Computed values

Task: estimate the G0W0@ωB97X-D3(BJ)//ωB97X-D3(BJ) result for gaseous Mo(cod)(CO)3 (name: tricarbonyl(1,5-cyclooctadiene)molybdenum) (remark: not checked against measurements).
Answer: binding energy of occupied level 7 (counted from the highest, with levels of like energy grouped) 13.3 eV, binding energy of occupied level 8 (counted from the highest, with levels of like energy grouped) 13.5 eV, binding energy of occupied level 9 (counted from the highest, with levels of like energy grouped) 13.8 eV, binding energy of occupied level 10 (counted from the highest, with levels of like energy grouped) 14.2 eV, binding energy of occupied level 11 (counted from the highest, with levels of like energy grouped) 14.3 eV and binding energy of occupied level 12 (counted from the highest, with levels of like energy grouped) 14.7 eV

Q: What does ωB97X-D3(BJ) give for the saddle point for the gas-phase RuH₂Cl₂ + SiH₄ → RuH₃Cl + SiH₃Cl ligand-exchange reaction (singlet path, step 2 of 2)?
A: The Ru-Cl distance (bond that the reaction breaks) is 2.41 Å, the Ru-Cl Mayer bond order (bond that the reaction breaks) is 0.74, the Si-H distance (bond that the reaction breaks) is 2.04 Å, the Si-H Mayer bond order (bond that the reaction breaks) is 0.13, the Ru-H distance (bond that the reaction forms) is 1.56 Å and the Ru-H Mayer bond order (bond that the reaction forms) is 0.81.

Task: estimate the r2SCAN-D4//ωB97X-D3(BJ) result for the gas-phase protolysis PtH(CH3)2Cp + H2 → PtH2(CH3)Cp + CH4 (remark: the same calculation in ωB97M-V missed its lab check on activation energies; part of the path wasn't followed, so the barrier may be higher).
Answer: activation enthalpy at 298 K (from separated reactants, singlet path) 165.6 kJ/mol

Q: What does DD-RSH-CAM give for Pb-site Pd in rock-salt PbSe (remark: this charge state isn't settled)?
A: The distance from the Pd atom to its nearest neighbour, Se (charge 0) is 2.56 Å, the displacement of the Pd atom from the lattice site (charge 0) is 0.01 Å, the distance from the Pd atom to its nearest neighbour, Se (charge -2) is 2.54 Å and the displacement of the Pd atom from the lattice site (charge -2) is 1.61 Å.

Task: estimate the r2SCAN+rVV10//rev-vdW-DF2 result for the reaction SiCl3N(C(CH3)(NCH(CH3)2))(CH(CH3)2)* → iPr-amd* + SiCl3* on Ni/Si-terminated NiSi(010) (axes b < a < c) (iPr-amd: N,N'-diisopropylacetamidinate) (remark: the same calculation in rev-vdW-DF2 missed its lab check; the path may rise further; only an estimate, as no saddle converged).
Answer: energy of the transition state relative to the gas-phase reactant -0.63 eV

Task: estimate the DD-PBE0 on HSE06 geometries result for S on N's site next to a vacancy of B in BN in F-43m (charge +1, spin 1/2, about Cs symmetry, nucleus: S with 3 B at 1.88 to 1.89 Å, part of the defect, 2.37 Å from the atom with the most spin) (remark: may be spin-contaminated).
Answer: quadrupole coupling eQVzz/h of ³³S -14.4 MHz and net spin on the atom (in its Voronoi cell) 0.052 electrons

Task: estimate the TASK result for a vacant oxygen site near the boundary between the Al₂O₃ overlayer and arsenic-terminated GaAs(001) (2.5 Å into the amorphous Al2O3 from interface 1, the upper As-terminated (001) face of GaAs against Al2O3, at a site bonded to 3 Al) (remark: one site in one model; one charge is only metastable; a lower structure may be missing; the same calculation in HSE06 missed its lab check).
Answer: transition level above valence band of GaAs (+2/+1) -0.62 eV and transition level above valence band of GaAs (+2/0) -0.76 eV

Task: estimate the HISS result for an O vacancy with added NH near the interface of Al2O3 on GaN(0001) (0.8 Å into the amorphous Al2O3 from interface 1, the Ga face, (0001), of GaN against Al2O3) (remark: one site in one model; a lower structure may be missing; not checked against measurements).
Answer: passivation reaction energy (negative if exothermic) exchanging atoms with N2 molecules and H2 molecules (Fermi level at mid-gap of GaN) -2.13 eV and passivation reaction energy (negative if exothermic) from NH3, releasing H2 (Fermi level at mid-gap of GaN) -0.91 eV